1. single Co adatom on the Mo(110) surface whose outermost layer is one-quarter Sb: transition-state theory on PBEsol with r²SCAN+rVV10's prefactor (remark: not checked against measurements; the adatom is metastable, as it's lower once it enters or rearranges the surface; functionals disagree on its spin; the added element's arrangement is assumed) rate per path of hopping in the easiest direction (25 °C) 0.00020 s⁻¹, rate per path of hopping in the easiest direction (100 °C) 0.34 s⁻¹, rate per path of hopping in the easiest direction (250 °C) 1600 s⁻¹, rate per path of hopping in the easiest direction (400 °C) 170000 s⁻¹